amorphous SiO$_2$ network, one Xe atom, solute at rest in its lowest-energy site in one amorphous cell, centred 3.06 Å from the nearest atom of the solute-free host, minimum solute–host separation r(Xe–O) = 3.18 Å by r²SCAN+rVV10 (remark: a learned potential made the glass) -> net charge on the Xe atom by Bader partitioning 0.04 e, largest single-atom displacement of the glass network 0.15 Å, glass-network distortion energy ΔE$_{dist}$ 0.05 eV
low-k organosilicate glass (SiCOH) with a 1:3 CH3:Si ratio (Si$_{30}$C$_{10}$O$_{55}$H$_{30}$ supercell), one Xe atom, solute at rest in its lowest-energy site in one amorphous cell, centred 3.25 Å from the nearest atom of the solute-free host, minimum solute–host separation r(Xe–H) = 3.30 Å by r²SCAN+rVV10 (remark: the glass is a bond-switching model) -> net charge on the Xe atom by Bader partitioning 0.02 e, largest single-atom displacement of the glass network 0.08 Å, glass-network distortion energy ΔE$_{dist}$ 0.00 eV